DFT results

| compound | space group | case | functional | remark | result |
|---|---|---|---|---|---|
| a-InZnO (In:Zn = 1:5) | - | Zn atom (bonded to 4 O; 3.77 Å from the defect) at an O vacancy (charge +2; the missing O was bonded to 4 Zn; nearest metals Zn at 2.1 Å, Zn at 2.5 Å, Zn at 2.6 Å, Zn at 2.7 Å and Zn at 3.7 Å) | r²SCAN | such values missed their lab check; a learned potential made the glass; includes a lasting rearrangement of the glass | ⁶⁷Zn C_Q 15.9 MHz; asymmetry η_Q of the quadrupole coupling tensor 0.82 |
| HfO2 glass | - | one He atom, at one supercell's bottleneck, ringed by 4 Hf and 4 O atoms and centred 1.38 Å from the nearest atom of the empty host, with a closest He–O contact of 1.94 Å | PBE0-D3(BJ) on r2SCAN+rVV10 geometries | not checked against measurements; a learned potential made the glass; bonds of the glass change | permeation barrier (highest point on the lowest-barrier path through the glass, relative to the free gas) 2.18 eV; percolation barrier for diffusion through the glass, measured from the deepest site 1.79 eV |
| wurtzite AlN | - | substitutional antimony on the nitrogen site (SbN), minimum-energy configuration at every charge state | HSE06 | not checked against measurements | lowest eigenvalue of the elastic dipole tensor in charge state 0 (positive for lattice expansion) 29.8 eV; second-largest principal component of the elastic dipole tensor for charge state 0 (positive if the defect expands the lattice) 32.8 eV; highest principal component of the elastic dipole tensor, P_max (charge state 0, positive for expansion of the host) 32.8 eV |
| gas-phase reaction Al(CH3)3 + SiCl(OSiH3)3 → Al(CH3)2Cl + Si(CH3)(OSiH3)3 | - | second reactant: a molecular model of a chloride; surface modeled: silica | PW6B95-D3(BJ)//ωB97X-D3(BJ) | not checked against measurements | ΔH_rxn at 298 K -85.0 kJ/mol |
| Pca2_1 ZrO2 (010) slab in vacuum (6 cation layers) | - | polar axis ∥ c, surface O-to-Cl exchange (2 Cl per O) at a coverage of 1 exchanged O per 27 Å² on each face | r2SCAN+rVV10 | not checked against measurements; the k-mesh can miss a band edge | EA (bulk band edge, mean of both faces) 4.53 eV |
| Si DB backed by three Si atoms near the Si(001)/Al2O3 interface | - | 0.9 Å into the Si from interface 1, the upper (001) face of Si against Al2O3, total charge 0, reaction: Si-H + H2O → Si-OH + H2 | RPBE | one path at one site in one model; not checked against measurements | initial-state energy relative to the isolated neutral passivated site and gas-phase H2O 0.85 eV; final-state energy relative to the isolated neutral passivated site and gas-phase H2O 0.64 eV |
| tetragonal LuCoGa5 | P4/mmm | r2SCAN lattice parameters and atomic positions | HSE06 + Boltzmann transport with a constant mean free path | not checked against measurements | transverse orbital magnetoresistance Δρ/ρ at Bλ = 100 T nm (averaged over three axes) 1.5 %; transverse orbital magnetoresistance Δρ/ρ at Bλ = 1000 T nm (averaged over three axes) 40 %; orbital magnetoresistance with field parallel to current (average of three axes, B times mean free path = 100 T nm) 0.39 %; orbital magnetoresistance with field parallel to current (average of three axes, B times mean free path = 1000 T nm) 9.3 % |
| conversion of [SiH2(OH)(BH3)]⁻ and H2O2 to [SiH2(OH)(OBH3)]⁻ and H2O in water | - | solutes in molecular (undissociated) form, 1 M in pure water, implicit solvation only | ωB97M-V/SMD//B3LYP-D4 | checked against only a few measurements | Δ_rG(25 °C) -477.3 kJ/mol; electronic energy of reaction -498.0 kJ/mol |
| C–C bond cleavage (C2* → 2 C*) on the Si-terminated (111) surface of NiSi2 | - | - | r2SCAN+rVV10//rev-vdW-DF2 | not checked against measurements | reaction energy for separately adsorbed reactants and products 2.49 eV |
| Al on B's site in free-standing monolayer h-BN | - | - | r2SCAN+rVV10 with spin–orbit coupling | the conduction band edge is a weakly bound state; such values missed their lab check | acceptor level (-1/0) below E_c 1.15 eV |
| the aqueous cleavage of the Si-N bond of SiF3-NH2 (a cluster model of silicon nitride) by water (helped by H3PO4) | - | 3 further explicit waters, etchant at 1 mol/L, associative path | ωB97M-V/SMD//B3LYP-D4 | this method missed its lab check; ωB97M-V's Si-N barriers are far below those from measured etch rates | Δ‡G at 25 °C (greatest increase from the reactants or any preceding local minimum, counting those off the path) 66.3 kJ/mol; log10 k (Eyring, per bond, k in s⁻¹, 25 °C, 1 M etchant) 1.2 |
| Y adatom on free-standing 1L 1H-TaS2 with one top-face S atom exchanged for O | - | - | r2SCAN+rVV10 on rev-vdW-DF2 geometries | this method missed its lab check; noisy, as this method makes the sheet falsely magnetic | E_sheet + E_free atom − E_sheet+atom at the most stable site 7.33 eV; saddle-point energy for permeation relative to the free atom -2.86 eV; lowest-energy-site energy with respect to an adatom on the pristine monolayer -0.81 eV; transition-state energy of through-layer migration, adatom on the pristine layer as reference 3.66 eV |
| glassy SiO_x at x = 1.5 (Si44O66 structural model) | - | reaction Si-Si + HF → Si-F + H-Si of one molecule with one Si-Si bond, at one 2.32 Å bond picked as typical, with the attacked Si bonded to 3 O and 1 Si, and the leaving Si to 2 O and 2 Si at angles of 97°, 109° and 130° to the bond, before the molecule comes | r2SCAN+rVV10 | the glass is a bond-switching model | Bader charge on Si at the site of attack 2.40 e; Bader effective charge of the departing Si atom 1.58 e |
| Ru(0001), with a quarter layer of O in hcp hollows (2×2) | - | F atom (bonded to Ta; one of 4 alike) of intact adsorbed TaF5, coverage 0.99 per nm² | PBEsol ΔSCF on r2SCAN+rVV10 geometries | its lab check passed, but had no case like this | F 1s XPS peak position on a Fermi-referenced binding-energy scale calibrated with one measured line 684.47 eV |
| aqueous reaction HF + H8O13Si8 (SMILES O[Si]12O[SiH]3O[SiH]4O[SiH]5O[SiH](O3)O[SiH](O[SiH](O5)O[SiH](O4)O1)O2) → H9FO13Si8 (SMILES O[SiH]1O[SiH]2O[SiH]3O[SiH](O1)O[SiH]1O[SiH](O3)O[SiH](O2)O[Si](O)(F)O1) | - | solutes in molecular (undissociated) form, 1 M in pure water, implicit solvation only | ωB97M-V/SMD//B3LYP-D4 | checked against only a few measurements; the continuum hydrates HF too weakly | Δ_rG(25 °C) -8.3 kJ/mol; electronic energy of reaction -45.8 kJ/mol |
| InGaZnO4 in the amorphous phase | - | Ga atom (bonded to 4 O; 3.96 Å from the defect) at an O vacancy holding two H (charge 0; as two H on metals; the missing O was bonded to 2 Ga and 1 Zn; nearest metals Ga at 1.9 Å, Zn at 2.1 Å, Ga at 2.5 Å, Ga at 3.1 Å and Zn at 3.4 Å) | HSE06 on r2SCAN geometries | such values missed their lab check; a learned potential made the glass | ⁷¹Ga quadrupolar coupling constant C_Q 16.6 MHz |
| monoclinic HfZrO4 | Pc | pair made of substitutional silicon on the hafnium site and an oxygen self-interstitial (Si_Hf–O_i), polar orthorhombic phase, alternating Hf and Zr (001) layers, charge state -2, one O site coordinated by 2 Hf (2.04–2.13 Å) and 1 Zr (2.17 Å), the other by 2 Zr (2.03–2.16 Å) and 1 Hf (2.13 Å) | r²SCAN | such values missed their lab check, which had only other elements | Zr 3d initial-state CLS (binding-energy scale, perfect-crystal reference) of one atom at a distance of 2.5 Å from the defect centre -0.48 eV; Zr 3d initial-state CLS (binding-energy scale, perfect-crystal reference) of one atom at a distance of 3.1 Å from the defect centre -0.14 eV; initial-state Zr 3d core-level binding-energy shift relative to the perfect crystal (single atom 3.5 Å from the defect center, lower value of the 2 inequivalent sites at that distance) -0.39 eV; initial-state ΔE_B(Zr 3d) w.r.t. perfect crystal (one atom at r = 3.5 Å from defect center, higher-valued of 2 site types at this r) -0.17 eV; Zr 3d initial-state CLS (binding-energy scale, perfect-crystal reference) of one atom at a distance of 5.0 Å from the defect centre -0.49 eV |
| clean (10-10) surface of GaN | - | C atom (in C2H3O2; bonded to 2 O and C) of reacted acetic acid (split into C2H3O2 (on Ga) and H (on N)), θ = 1.01 nm⁻² | PBEsol ΔSCF on r2SCAN+rVV10 geometries | its lab check passed, but had no case like this; other products may be lower; less sure, as electrons probably drifted into a level that the hole pulls down | C 1s BE (vs. E_vac of the adsorbate-free surface, one-point calibration to experiment) 293.61 eV |
| oxidation of the Si-Si bond in the silicon cluster model Si(SiH3)2(OH)-SiH3 by aqueous H2O2/HCl | - | multi-step oxidation pathway, 3 extra explicit waters, 1 mol L⁻¹ pre-associated etchant | LC-ωPBE-D3(BJ)/SMD//B3LYP-D4 | this method missed its lab check | ΔG of the reactant complex vs. separated reactants (25 °C) 18.9 kJ/mol; relative Gibbs energy of TS1 (Si-O bond forming and H transfer, 25 °C, separated reactants taken as zero) 106.9 kJ/mol; relative Gibbs energy of the intermediate adduct (25 °C, separated reactants taken as zero) 105.1 kJ/mol; relative Gibbs energy of TS2 at 25 °C (forming Si–O, breaking Si–Si and O–O, 2 H transfers, separated reactants = 0) 135.4 kJ/mol; Gibbs free energy of the product complex relative to the separated reactants at 25 °C -502.7 kJ/mol |
| reaction RhCp(CO)2* + H* → Rh(CO)2* + CpH* on Rh(111) precovered with 5.1 H per nm² | - | A = 1.57 nm² | rev-vdW-DF2 | this method missed its lab check on clean surfaces' barriers; the clean surface's value is doubtful; only an estimate, as no saddle converged; the clean surface's cell may differ in width | transition-state destabilisation relative to the clean surface, both energies referenced to the gas (positive = less stable) 1.43 eV |
| β-Si3N4 | - | substitutional rhenium on the silicon site (ReSi) | r²SCAN | - | Re–N nearest-neighbour bond length for charge -1 1.92 Å; rhenium displacement from the lattice site in the -1 charge state 0.41 Å; Re–N nearest-neighbour bond length for charge -3 1.69 Å; rhenium displacement from the lattice site in the -3 charge state 0.86 Å; Re–N nearest-neighbour bond length for charge -4 1.79 Å; rhenium displacement from the lattice site in the -4 charge state 0.91 Å |
| dissociative electron attachment to gas-phase (CF3)2CHOH yielding (CF3)2COH⁻ + H | - | parent molecule: hexafluoroisopropanol | ωB97M-V//ωB97X-D3(BJ) | not checked against measurements | thermochemical threshold at 0 K 1.94 eV |
| thermal ALD of PtSi on Si-terminated PtSi(011) (axes b < a < c) from Pt(CH3)2(cod), then SiH3CH3 | - | doses: 10 Pa for 2 s then 100 Pa for 10 s, with 5 s purges, cod: 1,5-cyclooctadiene | a mean-field microkinetic model on r2SCAN+rVV10//rev-vdW-DF2 (worse than guessing on published processes) | this model missed its lab check; growth from the precursor alone may be false; the model has no sink for the precursor's carbon, so any that stays limits growth; saturation is unsure, as dense layers rebuild the surface; no growth of PtSi, with solid C favoured; that may be false, as this functional puts deposition too far uphill | net Pt deposition per ALD cycle at 400 °C 0.00 atoms/nm²; net Si deposition per ALD cycle at 400 °C 0.00 atoms/nm² |
| TaCl3Br → TaCl2Br + Cl (gas phase) | - | - | CCSD(T)//ωB97X-D3(BJ) | not checked against measurements; a ground state's spin is unsure | bond dissociation energy D_0 4.40 eV |